Ag2SO3 (P2_1/c), Sb_{S}, 1/8 substitution by DSH -> calculated width of the largest electronic gap close to EF 2.933 eV, calculated occupied-unoccupied gap 1.342 eV, total spin magnetic moment of the cell 1 μB, max. atomic spin moment ms 0.249 μB; vs experiment: undoped Ag2SO3 (P21/c): optical gap 3.31 eV (powder, UV-vis diffuse reflectance)
Ga2Al5P7 (Imm2), Ni substituting for Ga, 1 in 4 by DFT (PBEsol) (remark: doubtful: the moment doesn't fit the electron count, so bands are partly filled on this k-mesh) -> calculated width of the largest electronic gap close to EF 0.384 eV, calculated occupied-unoccupied gap 0.000 eV
InGaAl2O6 (R3m), Mg_{Ga}, 1/4 substitution by hybrid DFT (HSE06) -> calculated width of the largest electronic gap close to EF 2.503 eV, calculated occupied-unoccupied gap 1.444 eV, total spin magnetic moment of the cell 1 μB, max. atomic spin moment ms 0.716 μB
AuAsO4 (I-4), Vac_{As}^0, 48-atom supercell by DFT (PBEsol) (remark: doubtful) -> calculated width of the largest electronic gap close to EF 0.995 eV